First-principles data

A (100) slab of ordered NaCl0.6Br0.4 (C2/m) (4.5 Å film) was studied in BLYP, where its electron affinity equals 1.04 eV.
Within MACE-MPA-0 (machine-learned potential), the (100) surface of TiO2-II (Pbcn) (9.1 Å film) is found to have a surface energy of 1.00 J/m2. Measurements on TiO2 (rutile, P42/mnm) find a mean surface energy of 2.2 J/m² (surface enthalpy).
A (111) slab of cubic rubidium hexabromostannate (6.4 Å film) was studied in DFT (PBEsol) (remark: doubtful: it includes the strain energy of another functional's geometry), where its surface energy equals 0.11 J/m2.
Within DFT (PBE), a (010) slab of MnP-type platinum silicide (3.6 Å film) is found to have a work function of 5.01 eV. In the lab, PtSi (Pnma) shows a work function of 4.97 eV.